| crystal | symmetry | case | theory | remark | result |
|---|---|---|---|---|---|
| decomposition of surface-bound Al(CH3)3F to surface-bound Al(CH3)3 and fluorine adatom on Ru(0001) | - | - | optB88-vdW//rev-vdW-DF2 | the same calculation in rev-vdW-DF2 missed its lab check; a bond is so stretched that an adsorbate may be little more than its pieces; a pose with a barely broken bond is lower; no saddle was found on the path; further bonds break past the saddle; the top lies below the separated reactants or products | maximum energy along the proposed reaction path, relative to the adsorbed reactant 1.22 eV |
| bixbyite indium oxide | Ia-3, No. 206 | zinc atom occupying an indium lattice site adjacent to fluorine in an interstitial position, charge -1, spin 1/2, on the In site with 6 O at a mean 2.18 Å, about C1 symmetry | PBEsol on HSE06 geometries | - | total fluorine spin population 0.07 electrons; total indium spin population -0.01 electrons; total oxygen spin population 0.92 electrons; total zinc spin population 0.02 electrons |
| non-crystalline In-Ga oxide of metal composition In:Ga = 1:2 | - | Ga atom (bonded to 4 O; 2.79 Å from the defect) at an O vacancy holding two H (charge +2; as one H on metal and a hydroxyl; the missing O was bonded to 3 Ga; nearest metals Ga at 2.0 Å, Ga at 2.1 Å, Ga at 2.3 Å, Ga at 2.8 Å and Ga at 3.1 Å) | r²SCAN | not checked against measurements; a learned potential made the glass; without the cell's charged background, about 0.2 eV higher per unit of positive charge; with the core hole its sign may differ | initial-state Ga 1s core-level binding energy shift relative to the Ga average in the defect-free film -0.23 eV; initial-state gallium 1s core-electron binding energy minus that of the same atom without the defect 0.10 eV |
| C_Si substitution at the coincidence-site-lattice interface between tetragonal MoSi2(110) and a graphene bilayer | - | substituting on the most compressed Si site, one solute atom per 0.71 nm², matched at 4:13 surface cells, rotated by 13.9°, graphene strained by 2.1% and 1.8% | r2SCAN+rVV10 | not checked against measurements; an idealized interface, with no sites tried inside the graphene | E_seg vs. substitutional solute in bulk MoSi2 (E_seg < 0: segregation favored) -0.30 eV |
| non-crystalline Ta2O5 with 4.7 surface OH per nm² | - | reaction O-H* + O-Zr(C5H5)(NMe2)2* → (O)2Zr(C5H5)(NMe2)* + HNMe2 (later ligand exchange; following O-H* + ZrCp(NMe2)3 → O-Zr(C5H5)(NMe2)2* + HNMe2; the grafted Zr is bonded to one O of the surface; one surface proton has also moved), 1.27 nm² cell | r2SCAN+rVV10 | this method missed its lab check on barriers; a higher saddle may lie on the way; one patch of a glass that a learned potential made; the forward barrier counts from a state in which a bond has already changed; the saddle covers only a later part of the step; the saddle covers only part of the step; the saddle may be that of another motion; the starting surface has a lower form | reverse barrier height with respect to the products in their adsorbed state 0.77 eV |
| HF2⁻ attack on cluster-modeled low-k organosilicate (Si(CH3)(OH)2-OSiH3) in water with Si-O bond rupture | - | 2 further explicit waters, etchant at 1 mol/L, associative path | DLPNO-CCSD(T)/CBS//B3LYP-D4 plus ωB97M-V/SMD solvation | this method missed its lab check | complexation free energy at 25 °C (reactant complex minus separated reactants) 14.6 kJ/mol; G(TS1) − G(separated reactants) for Si–F formation at 25 °C 59.3 kJ/mol; Gibbs free energy of the intermediate (adduct) relative to the separated reactants at 25 °C 46.9 kJ/mol; ΔG‡ of the second TS (Si–O scission with H transfer, 25 °C) measured from the separated reactants 55.2 kJ/mol; ΔG(separated reactants → product complex) at 25 °C 10.4 kJ/mol |
| monoclinic gallium oxide | - | lithium atom occupying a gallium lattice site adjacent to a zinc atom occupying a gallium lattice site, in its lowest form at each charge | r²SCAN | not checked against measurements | trace of the relaxation volume tensor for q = -1, E_F at the VBM 7.1 Å3; relaxation volume at charge -1, Fermi level at the bottom of the conduction band -0.1 Å3; change in formation energy per unit tensile biaxial strain in the (001) plane for charge state -1 with the Fermi level at the valence band maximum -188 meV/%; strain derivative of the defect formation energy under uniaxial tension along [100], charge state -1, Fermi level at the VBM -118 meV/% |
| amorphous In-Ga-Zn-O (In:Ga:Zn = 3:2:1) | - | O atom (neighbours Ga at 1.87 Å (which has 4 O), Ga at 1.93 Å (4 O), In at 2.13 Å (6 O); 1.46 Å from the defect) at an O vacancy (charge +2; the missing O was bonded to 1 In and 2 Ga; nearest metals Ga at 1.7 Å, In at 2.4 Å, Ga at 2.9 Å, Ga at 3.0 Å and In at 3.4 Å), 1 eV broadening, energy scale calibrated to ZnO's measured peak | r2SCAN with half a core hole | such values missed their lab check; a learned potential made the glass; includes a lasting rearrangement of the glass | rising-edge energy at 0.25 Mb in the O K-edge absorption spectrum 532.23 eV; E_centroid (O K-edge XAS, 528–548 eV) 538.56 eV; photon energy at the only peak of the oxygen K-edge X-ray absorption spectrum 534.9 eV |
| GeO2(110) (rutile, initially clean) following 1:2 O-to-F exchange of 3.7 O/nm² | - | reaction O(surface) + F2(g) → 2 F(surface) + 1/2 O2(g), 1.07 nm² cell | HSE06//r2SCAN+rVV10 | not checked against measurements; sensitive to the slab's thickness | cumulative average reaction energy up to this coverage, starting from zero -4.35 eV |
| a shorted capacitor of polar (Pca21) HfO2 (001) between W(110) electrodes | - | 8 cation planes thick, bcc W strained to fit the film, abrupt single-domain model, polarization counted from cubic fluorite, with 1/2 O added and 1/2 H added for each outermost cation at its top interface, polarized toward the top interface, at the interface that the polarization points toward | r2SCAN+rVV10 | not checked against measurements | number of contacts from film H to electrode W, normalized by interface area 6.4 per nm²; closest H(film)···W(electrode) contact 1.78 Å; average contact length d_avg from hydrogen in the film to tungsten in the electrode 1.85 Å; number of contacts from film O to electrode W, normalized by interface area 19.1 per nm²; closest O(film)···W(electrode) contact 2.08 Å; average contact length d_avg from oxygen in the film to tungsten in the electrode 2.19 Å |
| clean Cu(100) | - | C atom (bonded to 3 H and Si; one of 3 alike) of intact adsorbed SiMe3Cl, coverage 0.99 per nm² | RPBE ΔSCF on r2SCAN+rVV10 geometries | not checked against measurements; the hole is probably overscreened in this small cell | BE(C 1s) + Φ(adsorbate-free surface) − BE(C 1s, C bonded to 3 H and Si in SiMe3Cl gas) -1.12 eV |
| single Al adatom at a densely packed step edge of Rh(100) | - | - | transition-state theory on PBEsol | the same calculation in r2SCAN+rVV10 missed its lab check on barriers | per-path rate constant for hopping along the foot of the step at 25 °C 42 s⁻¹; per-path rate constant for hopping along the foot of the step at 100 °C 7500 s⁻¹; per-path rate constant for hopping along the foot of the step at 250 °C 2.8e+06 s⁻¹; per-path rate constant for hopping along the foot of the step at 400 °C 7.4e+07 s⁻¹ |